Relaxed structures from a DFT study of these cases:
- interstitial O in TaB2 (P6/mmm)
- a neutral B vacancy in TaB2 (P6/mmm)
- O trapped at a vacancy of B in TaB2 (P6/mmm)
- a neutral Ta vacancy in TaB2 (P6/mmm)
- O trapped at a vacancy of Ta in TaB2 (P6/mmm)
- O migration by the interstitial mechanism in TaB2 (P6/mmm)

They can include metastable forms, forms that only their symmetry keeps from distorting, and reference structures, such as a clean host or a free molecule. Many lattices were held, and may come from another functional. Learned potentials proposed many of the starting structures, and made any amorphous part.

A supercell (128 B, 1 O and 64 Ta atoms), relaxed in r2SCAN:
193
Lattice="6.1875 -10.7171 0 -6.1875 -10.7171 0 0 0 -13.2325" pbc="T T T"
Ta 1.55 -13.397 -13.22
Ta 4.644 -13.388 -13.214
Ta -3.097 -5.367 -13.214
Ta -0.003 -5.357 -13.219
B -0.242 -19.507 -11.713
B -4.398 -9.964 -11.712
B -0.059 -17.824 -11.612
B 1.528 -17.018 -11.578
B -1.573 -16.949 -11.593
B -1.549 -15.177 -11.582
B 1.545 -15.196 -11.579
B -3.092 -14.294 -11.582
B 0.003 -14.297 -11.579
B 3.101 -14.292 -11.575
B -3.068 -12.522 -11.593
B 0.007 -12.501 -11.583
B 3.108 -12.489 -11.58
B -4.582 -11.648 -11.611
B -1.539 -11.611 -11.597
B 1.555 -11.604 -11.579
B 4.671 -11.566 -11.574
B -1.514 -9.835 -11.594
B 1.54 -9.823 -11.584
B 4.577 -9.788 -11.617
B -3.03 -8.967 -11.616
B 0.007 -8.931 -11.583
B 3.06 -8.919 -11.594
B -3.124 -7.188 -11.574
B -0.008 -7.15 -11.579
B 3.086 -7.144 -11.597
B -1.561 -6.265 -11.58
B 1.54 -6.253 -11.583
B -1.554 -4.463 -11.575
B 1.544 -4.457 -11.579
B 0.002 -3.558 -11.579
B 0.019 -1.737 -11.577
O -5.415 -9.377 -10.9
Ta -0.011 -16.063 -9.918
Ta 3.087 -16.081 -9.929
Ta -4.63 -13.408 -9.918
Ta -1.543 -13.394 -9.934
Ta 1.557 -13.398 -9.939
Ta -3.046 -10.753 -9.881
Ta 0 -10.719 -9.919
Ta 3.081 -10.715 -9.918
Ta -1.534 -8.039 -9.918
Ta 1.547 -8.035 -9.919
Ta 4.592 -8.001 -9.882
Ta -0.01 -5.356 -9.94
Ta 3.089 -5.361 -9.934
Ta -1.54 -2.674 -9.93
Ta 1.624 -18.6 -9.703
Ta -0.077 -0.156 -9.703
B -0.002 -19.647 -8.281
B -1.552 -16.95 -8.257
B -1.548 -15.173 -8.263
B 1.549 -15.159 -8.254
B -3.092 -14.298 -8.263
B 0.002 -14.283 -8.263
B 3.096 -14.29 -8.259
B -3.089 -12.521 -8.257
B 0.004 -12.507 -8.266
B 3.081 -12.515 -8.253
B -1.531 -11.623 -8.254
B 1.545 -11.617 -8.265
B -4.639 -9.824 -8.28
B -1.534 -9.822 -8.261
B 1.544 -9.826 -8.263
B 0.003 -8.928 -8.263
B 3.081 -8.932 -8.262
B 0.002 -7.137 -8.265
B 3.078 -7.132 -8.254
B -1.534 -6.239 -8.253
B 1.543 -6.247 -8.266
B -1.55 -4.464 -8.259
B 1.544 -4.472 -8.264
B -0.003 -3.596 -8.254
B -0.006 -17.833 -8.243
B 1.559 -16.915 -8.208
B -4.635 -11.638 -8.243
B 4.609 -11.648 -8.212
B 4.621 -9.83 -8.247
B -3.074 -8.925 -8.246
B -3.062 -7.106 -8.212
B -0.012 -1.839 -8.207
Ta 1.55 -18.743 -6.633
Ta -0.001 -16.065 -6.592
Ta -1.546 -13.399 -6.594
Ta 1.546 -13.393 -6.577
Ta -3.084 -10.723 -6.646
Ta 0.005 -10.718 -6.611
Ta 3.09 -10.719 -6.601
Ta -1.543 -8.035 -6.6
Ta 1.542 -8.036 -6.612
Ta 4.631 -8.031 -6.646
Ta 0.001 -5.361 -6.577
Ta 3.093 -5.355 -6.594
Ta -3.085 -5.345 -6.568
Ta -1.555 -2.692 -6.568
Ta 1.547 -2.689 -6.592
Ta -0.003 -0.011 -6.633
B 0.003 -19.65 -4.963
B 0.001 -17.871 -4.962
B -1.546 -16.978 -4.962
B 1.544 -16.981 -4.95
B -1.548 -15.183 -4.96
B 1.547 -15.185 -4.957
B -3.092 -14.289 -4.96
B 0.001 -14.289 -4.961
B -3.094 -12.493 -4.962
B -0.001 -12.498 -4.963
B 3.095 -12.497 -4.956
B -4.642 -11.6 -4.962
B -1.548 -11.606 -4.965
B 1.547 -11.604 -4.962
B 4.647 -11.6 -4.953
B -4.643 -9.821 -4.963
B -1.551 -9.826 -4.964
B 1.546 -9.82 -4.961
B 4.647 -9.819 -4.962
B -3.1 -8.935 -4.962
B 0.001 -8.934 -4.961
B 3.098 -8.928 -4.964
B -3.1 -7.154 -4.953
B 0 -7.15 -4.962
B 3.095 -7.149 -4.965
B -1.548 -6.257 -4.956
B 1.548 -6.256 -4.963
B 1.546 -4.465 -4.961
B 0 -3.569 -4.957
B 0.003 -1.773 -4.951
B 3.094 -14.29 -4.949
B -1.547 -4.465 -4.949
Ta 0 -16.067 -3.321
Ta 3.092 -16.074 -3.321
Ta -1.541 -13.397 -3.327
Ta 1.548 -13.395 -3.333
Ta -3.091 -10.721 -3.3
Ta 0.001 -10.72 -3.313
Ta 3.088 -10.72 -3.315
Ta -4.638 -8.033 -3.282
Ta -1.541 -8.034 -3.315
Ta 1.546 -8.034 -3.312
Ta 4.638 -8.033 -3.301
Ta -0.002 -5.359 -3.333
Ta 3.088 -5.357 -3.327
Ta -1.545 -2.68 -3.322
Ta 1.547 -2.687 -3.321
Ta -0.003 -0.004 -3.282
B -0.01 -19.641 -1.69
B -0.008 -17.844 -1.669
B 1.55 -16.954 -1.668
B -1.559 -16.944 -1.684
B -1.546 -15.175 -1.665
B 1.55 -15.174 -1.656
B -3.094 -14.296 -1.665
B 0.007 -14.287 -1.667
B 3.094 -14.291 -1.651
B -3.081 -12.527 -1.684
B 0.012 -12.511 -1.664
B 3.092 -12.509 -1.656
B -4.633 -11.627 -1.669
B -1.524 -11.626 -1.681
B 1.55 -11.62 -1.668
B 4.631 -11.622 -1.669
B -4.631 -9.831 -1.69
B -1.524 -9.823 -1.682
B 1.544 -9.827 -1.665
B 4.627 -9.824 -1.668
B -3.08 -8.93 -1.667
B 0.002 -8.927 -1.665
B 3.071 -8.931 -1.682
B -3.084 -7.132 -1.668
B -0.003 -7.134 -1.668
B 3.071 -7.128 -1.681
B -1.545 -6.245 -1.656
B 1.535 -6.243 -1.664
B -1.548 -4.463 -1.651
B 1.54 -4.467 -1.667
B -0.003 -3.58 -1.656
B -0.004 -1.8 -1.668
Ta 1.549 -18.746 -0.122
Ta -3.023 -10.763 -0.14
Ta 4.569 -7.991 -0.14
Ta -0.002 -0.009 -0.122
Ta 0 -16.073 -0.01
Ta -1.532 -13.408 -0.007
Ta 0.017 -10.722 -0.022
Ta 3.092 -10.719 -0.01
Ta -1.546 -8.035 -0.01
Ta 1.529 -8.032 -0.022
Ta 3.079 -5.346 -0.007
Ta 1.547 -2.68 -0.01

A supercell (128 B, 1 O and 64 Ta atoms), relaxed in r2SCAN:
193
Lattice="6.1875 -10.7171 0 -6.1875 -10.7171 0 0 0 -13.2325" pbc="T T T"
Ta -3.091 -16.069 -13.223
Ta -0.007 -16.06 -13.217
Ta -1.558 -13.378 -13.189
Ta 1.541 -13.393 -13.226
B -0.031 -19.653 -11.578
B 0.012 -17.879 -11.579
B -1.54 -16.974 -11.579
B 1.549 -16.988 -11.579
B -1.549 -15.172 -11.579
B 1.543 -15.186 -11.579
B -3.107 -14.268 -11.579
B -0.009 -14.279 -11.579
B 3.09 -14.294 -11.579
B -0.014 -12.475 -11.579
B 3.084 -12.501 -11.579
B -3.146 -12.448 -11.579
B -4.809 -11.731 -11.579
B 1.545 -11.598 -11.579
B 4.625 -11.618 -11.579
B -1.564 -11.534 -11.579
B -5.001 -10.035 -11.581
O -3.622 -9.805 -11.573
B 1.581 -9.819 -11.579
B 4.626 -9.835 -11.579
B -1.36 -9.733 -11.579
B 0.099 -8.899 -11.579
B 3.102 -8.927 -11.579
B -2.737 -8.723 -11.581
B -3.079 -7.119 -11.578
B 0.016 -7.137 -11.579
B 3.099 -7.148 -11.579
B 1.554 -6.25 -11.579
B -1.532 -6.249 -11.579
B -1.555 -4.471 -11.579
B 1.541 -4.46 -11.579
B -0.019 -3.602 -11.579
B -0.076 -1.853 -11.579
Ta -1.557 -13.379 -9.969
Ta -3.091 -16.069 -9.935
Ta -0.007 -16.06 -9.941
Ta 3.094 -16.065 -9.924
Ta 1.541 -13.393 -9.931
Ta 4.62 -13.407 -9.905
Ta 0.032 -10.709 -9.909
Ta 3.096 -10.719 -9.92
Ta 1.564 -8.027 -9.893
Ta 4.633 -8.031 -9.921
Ta 0.004 -5.361 -9.922
Ta 1.524 -2.704 -9.91
Ta 1.493 -18.65 -9.785
Ta 6.153 -10.753 -9.816
Ta -1.503 -8.014 -9.821
Ta -3.052 -10.797 -9.733
B -0.014 -19.643 -8.259
B -1.552 -16.958 -8.265
B 1.538 -16.945 -8.25
B -1.548 -15.173 -8.269
B 1.541 -15.169 -8.265
B -3.089 -14.299 -8.266
B -0.006 -14.286 -8.269
B 3.084 -14.29 -8.255
B 0.002 -12.51 -8.267
B 3.082 -12.509 -8.26
B -4.638 -11.633 -8.253
B 1.547 -11.617 -8.257
B -4.647 -9.822 -8.275
B -1.534 -9.835 -8.255
B 1.556 -9.825 -8.259
B -3.092 -8.923 -8.274
B 0.021 -8.93 -8.251
B 3.098 -8.929 -8.261
B -3.091 -7.124 -8.259
B 3.1 -7.134 -8.256
B 1.558 -6.242 -8.259
B -1.55 -4.464 -8.259
B 1.551 -4.468 -8.257
B -0.005 -3.584 -8.259
B -0.014 -17.841 -8.25
B -3.084 -12.533 -8.233
B -1.53 -11.636 -8.235
B 4.614 -11.626 -8.24
B 4.623 -9.824 -8.249
B 0.024 -7.127 -8.24
B -1.54 -6.233 -8.247
B -0.012 -1.808 -8.248
Ta -1.547 -18.75 -6.604
Ta 1.546 -18.753 -6.64
Ta 0 -16.076 -6.603
Ta 3.089 -16.07 -6.595
Ta -1.543 -13.402 -6.567
Ta 1.547 -13.395 -6.587
Ta 4.634 -13.406 -6.605
Ta -3.09 -10.724 -6.636
Ta 0.003 -10.716 -6.609
Ta 3.086 -10.719 -6.604
Ta 6.182 -10.723 -6.643
Ta -1.542 -8.033 -6.64
Ta 1.558 -8.034 -6.618
Ta 0.004 -5.352 -6.594
Ta 3.094 -5.361 -6.585
Ta 1.546 -2.687 -6.6
B 0.008 -19.654 -4.963
B 0.009 -17.871 -4.963
B -1.541 -16.975 -4.963
B 1.549 -16.983 -4.963
B -1.541 -15.187 -4.962
B 1.546 -15.189 -4.963
B -3.096 -14.287 -4.963
B 0.002 -14.295 -4.963
B 3.091 -14.29 -4.963
B -3.1 -12.489 -4.963
B -0.001 -12.496 -4.963
B 3.095 -12.501 -4.963
B -4.641 -11.6 -4.963
B -1.554 -11.596 -4.963
B 1.544 -11.605 -4.963
B 4.644 -11.607 -4.963
B -4.639 -9.823 -4.963
B -1.553 -9.819 -4.963
B 1.548 -9.818 -4.963
B 4.649 -9.828 -4.963
B -3.096 -8.933 -4.963
B -0.005 -8.927 -4.963
B 3.095 -8.932 -4.963
B -3.095 -7.156 -4.963
B 0 -7.151 -4.963
B 3.096 -7.15 -4.963
B -1.546 -6.265 -4.963
B 1.547 -6.257 -4.963
B -1.547 -4.468 -4.963
B 1.547 -4.465 -4.963
B -0.006 -3.57 -4.963
B -0.001 -1.776 -4.963
Ta -1.544 -13.402 -3.357
Ta -1.548 -18.75 -3.321
Ta 1.546 -18.752 -3.285
Ta 0 -16.076 -3.322
Ta 3.089 -16.07 -3.33
Ta 1.547 -13.394 -3.339
Ta 4.633 -13.407 -3.32
Ta -3.091 -10.723 -3.29
Ta 0.003 -10.716 -3.316
Ta 3.086 -10.719 -3.321
Ta 6.182 -10.723 -3.283
Ta -1.542 -8.033 -3.286
Ta 1.559 -8.034 -3.307
Ta 0.004 -5.352 -3.331
Ta 3.094 -5.36 -3.341
Ta 1.546 -2.687 -3.325
B -0.014 -19.643 -1.666
B -0.014 -17.84 -1.675
B -1.552 -16.958 -1.66
B 1.538 -16.945 -1.675
B -1.548 -15.173 -1.656
B 1.541 -15.169 -1.661
B -3.089 -14.298 -1.659
B -0.006 -14.286 -1.656
B 3.084 -14.29 -1.669
B -3.084 -12.531 -1.691
B 0.002 -12.51 -1.658
B 3.082 -12.509 -1.665
B -4.638 -11.632 -1.672
B -1.531 -11.635 -1.689
B 1.547 -11.617 -1.668
B 4.614 -11.626 -1.686
B -4.647 -9.822 -1.651
B -1.535 -9.835 -1.67
B 1.556 -9.825 -1.666
B 4.623 -9.824 -1.677
B -3.092 -8.923 -1.652
B 0.021 -8.93 -1.674
B 3.098 -8.929 -1.664
B -3.091 -7.124 -1.666
B 0.024 -7.127 -1.686
B 3.1 -7.133 -1.669
B -1.539 -6.233 -1.678
B 1.558 -6.242 -1.665
B -1.55 -4.464 -1.666
B 1.551 -4.468 -1.668
B -0.005 -3.584 -1.666
B -0.012 -1.808 -1.677
Ta -3.053 -10.794 -0.189
Ta 1.492 -18.65 -0.14
Ta 6.153 -10.753 -0.111
Ta -1.503 -8.014 -0.106
Ta 3.094 -16.065 -0.001
Ta 4.62 -13.407 -0.02
Ta 0.031 -10.709 -0.016
Ta 3.096 -10.719 -0.005
Ta 1.564 -8.027 -0.032
Ta 4.633 -8.032 -0.004
Ta 0.003 -5.361 -0.003
Ta 1.524 -2.703 -0.015

A supercell (128 B, 1 O and 64 Ta atoms), relaxed in r2SCAN:
193
Lattice="6.1875 -10.7171 0 -6.1875 -10.7171 0 0 0 -13.2325" pbc="T T T"
Ta -1.532 -18.761 -13.228
Ta -1.563 -8.044 -13.228
Ta 1.547 -8.039 -13.228
Ta -0.002 -5.36 -13.215
Ta 3.095 -5.36 -13.215
O -4.641 -9.812 -12.72
B 0.009 -17.884 -11.571
B -1.542 -16.976 -11.57
B 1.546 -16.99 -11.578
B -1.542 -15.181 -11.575
B 1.546 -15.186 -11.582
B -3.093 -14.287 -11.573
B -0.002 -14.291 -11.589
B 3.095 -14.291 -11.589
B -3.104 -12.488 -11.566
B -0.006 -12.496 -11.58
B 3.099 -12.496 -11.58
B -1.561 -11.6 -11.583
B 1.546 -11.604 -11.594
B 4.654 -11.6 -11.583
B -1.565 -9.822 -11.573
B 1.546 -9.828 -11.58
B 4.659 -9.822 -11.573
B -0.004 -8.934 -11.57
B 3.097 -8.934 -11.571
B -3.104 -7.166 -11.571
B -0.008 -7.153 -11.574
B 3.101 -7.153 -11.574
B -1.553 -6.259 -11.57
B 1.546 -6.257 -11.578
B -1.553 -4.464 -11.575
B 1.547 -4.455 -11.575
B -0.001 -3.571 -11.573
B 0.01 -1.771 -11.566
B -0.079 -19.603 -11.35
B -4.641 -11.704 -11.366
B -3.016 -8.886 -11.35
B -4.641 -9.815 -11.286
Ta 0.003 -16.069 -9.926
Ta 3.09 -16.069 -9.926
Ta -1.542 -13.394 -9.926
Ta 1.547 -13.394 -9.938
Ta 4.635 -13.394 -9.926
Ta 0.001 -10.723 -9.921
Ta 3.092 -10.724 -9.921
Ta -1.524 -8.02 -9.861
Ta 1.547 -8.031 -9.917
Ta 4.618 -8.02 -9.861
Ta 0.006 -5.361 -9.929
Ta 3.086 -5.361 -9.929
Ta 1.546 -2.704 -9.863
Ta 1.547 -18.732 -9.821
Ta -3.077 -10.73 -9.829
Ta 6.17 -10.73 -9.831
B -0.011 -17.843 -8.254
B -1.557 -16.957 -8.259
B -1.549 -15.181 -8.266
B 1.546 -15.173 -8.274
B -3.089 -14.306 -8.262
B 0.002 -14.29 -8.269
B 3.091 -14.29 -8.269
B -3.086 -12.521 -8.252
B 0.005 -12.507 -8.274
B 3.088 -12.507 -8.274
B 1.547 -11.616 -8.27
B -1.531 -9.822 -8.256
B 1.547 -9.824 -8.272
B 4.624 -9.822 -8.256
B 0.013 -8.928 -8.261
B 3.08 -8.928 -8.26
B -3.083 -7.125 -8.255
B 1.546 -6.25 -8.26
B -1.537 -6.24 -8.26
B -1.546 -4.464 -8.267
B -0.006 -3.588 -8.262
B -0.009 -1.804 -8.253
B -0.01 -19.641 -8.236
B 1.546 -16.949 -8.245
B -4.641 -11.624 -8.242
B -1.532 -11.623 -8.249
B 4.625 -11.622 -8.249
B -4.641 -9.825 -8.227
B -3.084 -8.924 -8.236
B 0.015 -7.132 -8.241
B 3.078 -7.132 -8.241
B 1.546 -4.483 -8.239
Ta 1.546 -18.747 -6.633
Ta 0 -16.07 -6.605
Ta 3.093 -16.07 -6.604
Ta -1.546 -13.399 -6.606
Ta 1.546 -13.394 -6.611
Ta -3.09 -10.717 -6.628
Ta 0.002 -10.72 -6.618
Ta 3.091 -10.72 -6.618
Ta 6.183 -10.717 -6.627
Ta -1.543 -8.035 -6.618
Ta 1.546 -8.032 -6.605
Ta 4.636 -8.035 -6.618
Ta 0.003 -5.359 -6.596
Ta 3.09 -5.359 -6.596
Ta -1.549 -2.682 -6.606
Ta 1.546 -2.689 -6.614
B 0 -19.648 -4.97
B -0.001 -17.863 -4.975
B -1.549 -16.973 -4.964
B 1.547 -16.97 -4.982
B -1.551 -15.182 -4.967
B 1.546 -15.18 -4.971
B -3.096 -14.29 -4.964
B -0.001 -14.29 -4.971
B 3.094 -14.29 -4.971
B -3.094 -12.5 -4.977
B 0.001 -12.5 -4.973
B 3.091 -12.5 -4.973
B -4.641 -11.608 -4.971
B -1.544 -11.61 -4.981
B 1.546 -11.606 -4.973
B 4.637 -11.61 -4.981
B -4.641 -9.822 -4.982
B -1.545 -9.822 -4.976
B 1.546 -9.818 -4.969
B 4.638 -9.822 -4.975
B -3.094 -8.931 -4.97
B 0 -8.93 -4.963
B 3.093 -8.93 -4.963
B -3.094 -7.146 -4.974
B 0.001 -7.147 -4.958
B 3.092 -7.147 -4.958
B -1.546 -6.256 -4.964
B 1.546 -6.256 -4.958
B -1.544 -4.465 -4.967
B 1.546 -4.466 -4.955
B 0.001 -3.572 -4.964
B 0 -1.783 -4.977
Ta 1.546 -18.729 -3.333
Ta -0.002 -16.066 -3.336
Ta 3.095 -16.066 -3.336
Ta -1.544 -13.4 -3.341
Ta 1.546 -13.396 -3.343
Ta 4.637 -13.4 -3.341
Ta -3.078 -10.729 -3.338
Ta 0.005 -10.718 -3.331
Ta 3.087 -10.718 -3.331
Ta 6.171 -10.729 -3.337
Ta -1.537 -8.029 -3.316
Ta 1.546 -8.033 -3.311
Ta 4.629 -8.029 -3.316
Ta 0.004 -5.362 -3.323
Ta 3.089 -5.362 -3.323
Ta 1.547 -2.697 -3.319
B -4.641 -9.822 -1.815
B 0.005 -19.652 -1.666
B -0.003 -17.84 -1.696
B -1.549 -16.965 -1.661
B 1.546 -16.916 -1.73
B -1.546 -15.18 -1.661
B 1.546 -15.156 -1.675
B -3.092 -14.297 -1.662
B 0 -14.288 -1.671
B 3.093 -14.288 -1.671
B -3.08 -12.516 -1.692
B 0.017 -12.515 -1.68
B 3.076 -12.515 -1.68
B -4.641 -11.606 -1.668
B -1.51 -11.636 -1.722
B 1.546 -11.615 -1.669
B 4.603 -11.636 -1.722
B -1.533 -9.83 -1.691
B 1.546 -9.826 -1.662
B 4.626 -9.83 -1.691
B -3.1 -8.935 -1.666
B 0.002 -8.93 -1.659
B 3.09 -8.93 -1.66
B -3.091 -7.123 -1.695
B 0 -7.142 -1.652
B 3.093 -7.142 -1.652
B -1.545 -6.248 -1.661
B -1.548 -4.463 -1.661
B -0.003 -3.58 -1.662
B -0.014 -1.799 -1.692
B 1.547 -6.251 -1.648
B 1.546 -4.466 -1.645
Ta 1.547 -18.57 -0.171
Ta -2.946 -10.816 -0.156
Ta 6.039 -10.814 -0.156
Ta 0.004 -16.078 -0.007
Ta 3.089 -16.078 -0.007
Ta -4.641 -13.376 0.001
Ta -1.547 -13.395 -0.007
Ta 1.547 -13.396 0
Ta 4.639 -13.395 -0.007
Ta -0.004 -10.719 -0.021
Ta 3.097 -10.719 -0.021

A supercell (127 B, 1 O and 64 Ta atoms), relaxed in r2SCAN:
192
Lattice="6.1875 -10.7171 0 -6.1875 -10.7171 0 0 0 -13.2325" pbc="T T T"
Ta -1.543 -13.381 -13.219
Ta 1.543 -13.381 -13.218
Ta -3.076 -10.698 -13.211
Ta 3.076 -10.698 -13.211
Ta -4.475 -13.26 -13.096
Ta 4.475 -13.26 -13.096
B 0 -19.648 -11.596
B 0 -17.854 -11.588
B -1.545 -16.958 -11.587
B 1.545 -16.958 -11.587
B -1.544 -15.172 -11.578
B 1.544 -15.172 -11.578
B -3.08 -14.261 -11.557
B 0 -14.28 -11.573
B 3.08 -14.261 -11.557
B 0 -12.492 -11.564
B -1.523 -11.585 -11.552
B 1.523 -11.585 -11.552
B -4.633 -9.805 -11.566
B -1.534 -9.801 -11.566
B 1.534 -9.801 -11.566
B 4.633 -9.805 -11.566
B -3.086 -8.912 -11.577
B 0 -8.915 -11.58
B 3.087 -8.912 -11.577
B -3.088 -7.124 -11.585
B 0 -7.12 -11.592
B 3.088 -7.124 -11.585
B -1.539 -6.223 -11.584
B 1.539 -6.223 -11.585
B -1.529 -4.436 -11.591
B 1.529 -4.436 -11.59
B 0 -1.765 -11.58
B -3.049 -12.463 -11.501
B 3.049 -12.463 -11.501
B -4.624 -11.579 -11.54
B 4.624 -11.579 -11.54
B 0 -3.538 -11.451
Ta 0 -21.415 -9.892
Ta -1.546 -18.74 -9.921
Ta 1.547 -18.74 -9.921
Ta -3.085 -16.073 -9.926
Ta 0 -16.068 -9.904
Ta 3.084 -16.073 -9.926
Ta -4.63 -13.371 -9.891
Ta -1.539 -13.383 -9.901
Ta 1.54 -13.383 -9.901
Ta 4.63 -13.371 -9.891
Ta -3.087 -10.692 -9.908
Ta 0 -10.697 -9.898
Ta 3.087 -10.692 -9.908
Ta -1.542 -8.016 -9.931
Ta 1.543 -8.015 -9.932
Ta 0 -5.352 -9.911
B 0 -19.646 -8.274
B 0 -17.861 -8.275
B -1.549 -16.968 -8.273
B 1.549 -16.968 -8.273
B -1.549 -15.18 -8.271
B 1.549 -15.18 -8.271
B -3.094 -14.285 -8.257
B 0 -14.293 -8.256
B 3.094 -14.285 -8.257
B -3.091 -12.497 -8.251
B 0 -12.502 -8.257
B 3.091 -12.497 -8.251
B -4.636 -11.608 -8.255
B -1.547 -11.607 -8.259
B 1.547 -11.607 -8.259
B 4.636 -11.608 -8.255
B -4.636 -9.82 -8.265
B -1.546 -9.815 -8.267
B 1.546 -9.815 -8.267
B 4.636 -9.82 -8.265
B -3.092 -8.925 -8.269
B 0 -8.924 -8.274
B 3.093 -8.925 -8.269
B -3.095 -7.137 -8.274
B 0 -7.139 -8.27
B 3.095 -7.137 -8.274
B -1.55 -6.248 -8.269
B 1.55 -6.248 -8.269
B -1.549 -4.462 -8.267
B 1.55 -4.462 -8.268
B 0 -3.569 -8.253
B 0 -1.783 -8.252
Ta -3.086 -16.085 -6.61
Ta 0 -16.085 -6.646
Ta 3.087 -16.085 -6.609
Ta -1.548 -13.4 -6.612
Ta 1.548 -13.4 -6.612
Ta -3.09 -10.718 -6.605
Ta 0 -10.722 -6.629
Ta 3.091 -10.718 -6.605
Ta -4.647 -8.049 -6.623
Ta -1.543 -8.048 -6.627
Ta 1.543 -8.049 -6.626
Ta 4.647 -8.049 -6.624
Ta 0 -5.368 -6.622
Ta -1.548 -2.684 -6.601
Ta 1.548 -2.684 -6.601
Ta 0 -0.004 -6.617
B 0 -17.883 -4.96
B -1.529 -16.991 -4.981
B 1.529 -16.991 -4.981
B -1.536 -15.194 -4.968
B 1.537 -15.194 -4.968
B -3.093 -14.296 -4.96
B 0 -14.301 -4.958
B 3.094 -14.296 -4.96
B -3.086 -12.502 -4.971
B 0 -12.509 -4.965
B 3.086 -12.502 -4.97
B -4.639 -11.612 -4.954
B -1.542 -11.618 -4.96
B 1.543 -11.618 -4.961
B 4.64 -11.612 -4.954
B -4.641 -9.837 -4.95
B -1.545 -9.838 -4.967
B 1.545 -9.838 -4.966
B 4.641 -9.837 -4.95
B 0 -8.954 -4.97
B -3.101 -8.947 -4.967
B 3.101 -8.947 -4.966
B -3.107 -7.167 -4.973
B 0 -7.179 -4.997
B 3.107 -7.167 -4.973
B -1.558 -6.284 -4.995
B 1.558 -6.284 -4.995
B -1.548 -4.492 -4.991
B 1.548 -4.492 -4.991
B 0 -3.591 -4.986
B 0 -19.679 -4.939
B 0 -1.794 -4.93
Ta 0 -5.47 -3.42
Ta -3.107 -5.398 -3.36
Ta 3.108 -5.398 -3.359
Ta -1.557 -2.711 -3.359
Ta 1.558 -2.711 -3.359
Ta 0 -16.097 -3.306
Ta -1.542 -13.403 -3.305
Ta 1.542 -13.403 -3.305
Ta -3.096 -10.747 -3.303
Ta 0 -10.736 -3.304
Ta 3.096 -10.747 -3.303
Ta -4.645 -8.057 -3.298
Ta -1.552 -8.075 -3.331
Ta 1.553 -8.075 -3.331
Ta 4.646 -8.057 -3.297
Ta 0 -0.033 -3.264
B 0 -3.682 -1.976
B -1.601 -4.55 -1.839
B 1.601 -4.55 -1.839
B 0 -17.866 -1.652
B -1.551 -16.968 -1.66
B 1.551 -16.968 -1.66
B -1.553 -15.181 -1.667
B 1.553 -15.181 -1.667
B -3.111 -14.296 -1.659
B 3.111 -14.296 -1.659
B -1.541 -11.616 -1.652
B 1.542 -11.617 -1.652
B -3.088 -8.937 -1.658
B 0 -8.936 -1.661
B 3.088 -8.937 -1.658
B -3.098 -7.156 -1.666
B 3.098 -7.156 -1.665
B 0 -7.149 -1.679
B -1.565 -6.282 -1.702
B 1.565 -6.283 -1.702
B 0 -19.664 -1.65
B 0 -14.286 -1.649
B -3.1 -12.511 -1.647
B 0 -12.509 -1.646
B 3.101 -12.511 -1.647
B -4.629 -11.625 -1.637
B 4.629 -11.625 -1.637
B -4.635 -9.843 -1.642
B -1.549 -9.825 -1.649
B 1.549 -9.825 -1.649
B 4.635 -9.843 -1.642
O 0 -3.295 -0.627
Ta 0 -21.426 -0.001
Ta -1.553 -18.742 -0.016
Ta 1.553 -18.742 -0.015
Ta 0 -16.065 -0.018
Ta 0 -10.707 -0.003
Ta -1.54 -8.007 -0.002
Ta 1.54 -8.007 -0.002
Ta 0 -5.384 -0.032
Ta -3.08 -5.343 -0.014
Ta 3.08 -5.343 -0.015
